Calculated properties

According to PBEsol + non-self-consistent spin-orbit coupling on rescaled r2SCAN geometries, a substrate-free layer, 1.18 nm thick, parallel to the (111) plane of molybdenum (Im3̄m) (13 atomic layers, 300 K, current along [1-21]) (remark: not checked against measurements) has a ballistic conductance per unit width of 7.67 G₀/nm, a ballistic conductance per unit cross-sectional area of 0.506 ×10¹⁵ S/m², a ratio of ballistic conductance per cross-sectional area to that of the bulk of 0.400 and a σ/σ_bulk (same constant τ) of 0.141.